When acetylacetone (enol) adsorbed on graphite(0001) (coverage 0.77 per nm², intact) is calculated with RPBE-D3//r2SCAN+rVV10, the energy of adsorption, negative when adsorption is favorable is -0.54 eV.

When Al(CH3)3 adsorbed on Mo(110) already carrying 2.9 (CH3)3CN adsorbates per square nanometre (1.75 nm² cell) is calculated with rev-vdW-DF2 (remark: this method missed its lab check on clean surfaces; an adsorbed state may be short-lived), the E_ad (negative = bound) is -0.68 eV.

When SiMe3(NMe2) adsorbed on GaAs(100)-(2×2), ending in As dimers with one H each (coverage 0.78 per nm², intact) is calculated with RPBE-D3//r2SCAN+rVV10 (remark: not checked against measurements; at best metastable, as a reacted form is lower in r2SCAN+rVV10), the energy of adsorption, negative when adsorption is favorable is -0.62 eV.

When NH2 on copper (100) covered by half a monolayer of Cl in fourfold hollow sites (c(2×2) overlayer) (coverage 0.99 per nm², intact) is calculated with r2SCAN+rVV10 (remark: not checked against measurements; a bond of the surface opens), the energy of adsorption, negative when adsorption is favorable is -1.12 eV.

We ran optB88-vdW//rev-vdW-DF2 on IrF6 adsorbed on F-precovered Ir(211) with 11.0 F atoms per nm² (1.09 nm² cell) (remark: the same calculation in rev-vdW-DF2 missed its lab check on clean surfaces; the layer rearranges into a higher form than its reference, and a lower one may exist) and found that its E_ad (negative = bound) is -0.75 eV.

We ran rev-vdW-DF2 on IrCl(CO)3 adsorbed on (110)-oriented, Al/Ir-terminated IrAl after prior adsorption of 7.8 H atoms per nm² (1.02 nm² cell) (remark: this method missed its lab check on clean surfaces; a bond is so stretched that an adsorbate may be little more than its pieces; an adsorbed state may be short-lived) and found that its E_ad (negative = bound) is -3.08 eV.

When MeOH adsorbed on α-cristobalite SiO2(101) with 4.9 Cl per nm² (coverage 0.61 per nm², intact) is calculated with ωB97M-V//r2SCAN+rVV10 (remark: not checked against measurements), the energy of adsorption, negative when adsorption is favorable is -0.42 eV.

We ran RPBE//rev-vdW-DF2 on cyclo-CH(SiCl3)CHCHCHCH/Ti5Si3(0001) (Si/Ti termination) (remark: the same calculation in rev-vdW-DF2 missed its lab check; the program warned about an electronic state) and found that its E_ad (negative = bound) is -0.54 eV and its formation energy (gas-phase reference states: HCl, SiH4, CH4, H2) is 3.98 eV.

We ran RPBE-D3//r2SCAN+rVV10 on WCl5 adsorbed on Si(100)-(2×1), with one NH2 and one H on each dimer, and every NH2 on the same side of the row (coverage 0.85 per nm², intact) (remark: not checked against measurements; the gap nearly closes, so it's sensitive to the cell and method) and found that its energy of adsorption, negative when adsorption is favorable is -1.61 eV.

We ran rev-vdW-DF2//r2SCAN+rVV10 on N2H4 adsorbate on a substrate-free WS2 monolayer (coverage 0.72 per nm², intact) (remark: not checked against measurements) and found that its energy of adsorption, negative when adsorption is favorable is -0.25 eV.

We ran optB88-vdW//rev-vdW-DF2 on I adatom on the Si-terminated (011) facet of RhSi in the MnP structure type, with lattice parameters b < a < c and 20.2 Rh atoms per nm² preadsorbed (1.58 nm² cell) (remark: the same calculation in rev-vdW-DF2 missed its lab check on clean surfaces) and found that its E_ad (negative = bound) is -3.57 eV and its adsorption energy relative to that on the clean surface (positive = destabilized) is -1.03 eV.

We ran ωB97M-V//r2SCAN+rVV10 on GaCl3 adsorbed on bare monoclinic ZrO2(-111) (coverage 0.75 per nm², intact) (remark: not checked against measurements; counts from the monomer, though the vapour can be largely dimers) and found that its energy of adsorption, negative when adsorption is favorable is -3.07 eV.

When SiH3CH3 on Ru/Si-terminated RuSi(110) (CsCl type) with 7.2 Cl/nm² precoverage (0.97 nm² cell) is calculated with optB88-vdW//rev-vdW-DF2 (remark: the same calculation in rev-vdW-DF2 missed its lab check on clean surfaces; the layer rearranges into a higher form than its reference, and a lower one may exist), the E_ad (negative = bound) is -0.89 eV.

We ran r2SCAN+rVV10//rev-vdW-DF2 on MoF6 at Si-terminated MoSi2(112) (tetragonal polymorph) precovered by 6.5 CH3 per nm² (1.24 nm² cell) (remark: the same calculation in rev-vdW-DF2 missed its lab check on clean surfaces; the surface itself rearranges; the layer rearranges into a higher form than its reference, and a lower one may exist; the layer has a lower arrangement that the search missed; may include a further rebuilding of the surface) and found that its E_ad (negative = bound) is -1.44 eV.

We ran r2SCAN+rVV10 on CH4 on the bare gold (111) surface (coverage 0.86 per nm², intact) (remark: this method missed its lab check; the real surface's reconstruction is left out) and found that its energy of adsorption, negative when adsorption is favorable is -0.18 eV.

When TDMAH adsorbed on clean Re(0001) (coverage 0.95 per nm², intact) is calculated with vdW-DF2 (remark: the same calculation in r2SCAN+rVV10 missed its lab check), the energy of adsorption, negative when adsorption is favorable is -1.67 eV.